DFT results

| Formula | Symmetry | System | Functional | Result |
|---|---|---|---|---|
| ordered CsTe0.5Se1.5 | P2_1/c | - | r²SCAN+rVV10 | formation enthalpy -0.88 eV per atom |
| PtTl | P6/mmm | (0001) surface | r²SCAN+rVV10 | WF 3.86 eV |